First-principles data

Formula & Case & Functional & Remark & Result \\
\hline
free-standing (101) slab of polar orthorhombic (Pca21) ZrO2 with 6 cation layers & polar axis [001], adsorbed species: OH⁻ (positive face) and H⁺ (negative face), 1 each per 37 Å² & r2SCAN+rVV10 & not checked against measurements & average bond length of 2-fold coordinated O at the positive polar surface 2.03 angstrom; average Bader charge of O_2c on the P+ surface -1.28 e; average bond length of 3-fold coordinated O at the positive polar surface 2.18 angstrom; average Bader charge of O_3c on the P+ surface -1.33 e; avg. OH–cation bond length (CN 2, positive polar face) 2.23 angstrom; average QTAIM charge of OH with 2 cation neighbors at the surface with positive polarization charge -0.71 e \\
free-standing (101) slab of polar orthorhombic (Pca21) Hf0.5Zr0.5O2 with 3 cation layers & clean slab, c as the polar axis, Hf layers alternating with Zr layers, sides named by the initial, as-cut polarization & r2SCAN+rVV10 & not checked against measurements; the film left that phase as it relaxed, and what it became depends on the search & mean bond length of oxygen with 2 cation neighbours on the negatively polarised face 1.99 angstrom; average Bader charge of O bonded to 2 cations at the negative polar face -1.24 e; mean bond length of oxygen with 3 cation neighbours on the negatively polarised face 2.14 angstrom; average Bader charge of O bonded to 3 cations at the negative polar face -1.32 e \\
free-standing (101) slab of polar orthorhombic (Pca21) HfO2 with 8 cation layers & polar axis c, with 1 × (O²⁻ added on the positive face and O²⁻ taken off on the negative face) per 36 Å² cell & r2SCAN+rVV10 & not checked against measurements & mean bond length of oxygen with 2 cation neighbours on the negatively polarised face 2.05 angstrom; average Bader charge of O bonded to 2 cations at the negative polar face -1.33 e; mean bond length of oxygen with 3 cation neighbours on the negatively polarised face 2.12 angstrom; average Bader charge of O bonded to 3 cations at the negative polar face -1.31 e \\